DFT (r2SCAN) predicts that Ba4TiIrO8 (Cmmm, orthorhombic) has an electron mass (along b) of 7.3 m_e and an electron mass (along a) of 26 m_e.
r2SCAN+rVV10 predicts that Rb3Ce2AcSe6 (C2/m, monoclinic) has an electron mass (along a) of 19 m_e and an electron mass (along b) of 19 m_e.